Within a hydrogen-like model (on r²SCAN+rVV10's band mass), an Ag interstitial defect (Ag_i) in tetragonal ordered InAs0.5P0.5 (space group No. 115) (remark: a hydrogen-like estimate) is found to have a donor energy level below the bottom of the conduction band of 0.00 eV and a min(ET − EV, EC − ET) for the deepest defect level of 0.00 eV.
Within r²SCAN+U, MgNiSi2O6 (space group C2/c) is found to have a shear elastic modulus of 64 GPa and an elastic modulus of 165 GPa.
Within r2SCAN meta-GGA, UAuGa5 (space group P4/mmm) is found to have a magnetic moment per atom of 0.33 μ_B/atom.
Within r2SCAN meta-GGA, Sc17Ir6VO36 (space group P1) (remark: the magnetic order is undecided) is found to have a largest atom-resolved magnetic moment of 1.51 μ_B, a magnetisation μ0M of 0.03 T and an energy change from FM to the most stable non-FM ordering of 0.0 meV per magnetic atom.
Within r²SCAN+rVV10, the tetragonal Gd4PbSb2(100) surface (space group No. 122) is found to have a surface formation energy of 1.13 J m⁻².
NaTi2(AsO4)3 (space group R-3c) was studied in DD-r²SCANH with spin-orbit coupling, where its bandgap difference (lowest direct − fundamental, DD-r2SCANH) equals 0.00 eV.
Within r2SCAN meta-GGA, tetragonal SrCa2Mg (space group No. 99) is found to have an incompressibility of 19 GPa.
orthorhombic Mo2Be3B2 (space group No. 65) was studied in r2SCAN meta-GGA, where its volume per atom equals 10.0 Å³ per atom.
Within r²SCAN+U, monoclinic TiVO4 (space group No. 13) is found to have a largest atom-resolved magnetic moment of 0.79 μ_B, a magnetisation μ0M of 0.19 T and an energy change from FM to the most stable non-FM ordering of 2.4 meV per magnetic atom.
the triclinic Ba4VN4(110) surface (space group No. 2) was studied in r2SCAN meta-GGA (remark: perhaps lowered by a distortion), where its surface formation energy equals 0.42 J m⁻².
cubic Sc31VAg32 (space group No. 229) was studied in r2SCAN meta-GGA, where its shear elastic modulus equals 31 GPa and its elastic modulus equals 83 GPa.
Within r2SCAN meta-GGA, the (001) surface of Ba2(CN2)I2 (space group C2/m) is found to have a surface formation energy of 0.10 J m⁻².